Computed values

r2SCAN meta-GGA predicts that HfTeSe2S2 in P-1 (remark: doubtful: it includes the strain energy of another functional's geometry) has a formation enthalpy of -0.81 eV atom⁻¹. PET-OMat-S (machine-learned potential) predicts that hexagonal Al3La3RhSn2 in P-62m, #189 has a formation enthalpy of -0.72 eV atom⁻¹. r2SCAN meta-GGA gives monoclinic ReSeS (rhenium sulfide selenide) in P2/m, #10 (remark: doubtful: it includes the strain energy of another functional's geometry) a formation enthalpy of -0.46 eV atom⁻¹. r2SCAN+rVV10 gives orthorhombic CdHgMgS3 in Imm2, #44 (remark: doubtful: it includes the strain energy of another functional's geometry) a formation enthalpy of -0.90 eV atom⁻¹. PET-MAD-S 1.6 (machine-learned potential) gives SrPt2Al in R-3m a formation enthalpy of -1.00 eV atom⁻¹. DFT-LDA predicts that CsYCdI6 in P312 has a formation enthalpy of -1.51 eV atom⁻¹. DFT (PBEsol) predicts that rhombohedral BiCsF6K2 in R3, #146 has a formation enthalpy of -2.66 eV atom⁻¹. r2SCAN meta-GGA gives trigonal O6OsRuSr in P312, #149 (remark: doubtful) a formation enthalpy of -1.62 eV atom⁻¹. optB88-vdW gives monoclinic Cd3Ga2InS3Sb3 in Cm, #8 (remark: doubtful: it includes the strain energy of another functional's geometry) a formation enthalpy of -0.41 eV atom⁻¹. HSE06 hybrid DFT predicts that YPt2Pd in P4/mmm has a formation enthalpy of -1.14 eV atom⁻¹. r2SCAN meta-GGA gives rhombohedral Al4As3GaN2 in R3m, #160 a formation enthalpy of -0.46 eV atom⁻¹. DFT (PBEsol) predicts that TiHfB2 in Amm2 has a formation enthalpy of -0.81 eV atom⁻¹. r2SCAN meta-GGA predicts that monoclinic AlLaLi2Te4 in P2/m, #10 has a formation enthalpy of -1.08 eV atom⁻¹. r2SCAN+SOC predicts that orthorhombic GePb2SSe2 in Imm2, #44 (remark: doubtful: it includes the strain energy of another functional's geometry) has a formation enthalpy of -0.40 eV atom⁻¹. r2SCAN+SOC predicts that tetragonal Ru2ZnZr in P4/mmm, #123 has a formation enthalpy of -0.34 eV atom⁻¹. DFT (PBEsol) predicts that tetragonal AgAu2BaCa in I-4m2, #119 has a formation enthalpy of -0.56 eV atom⁻¹.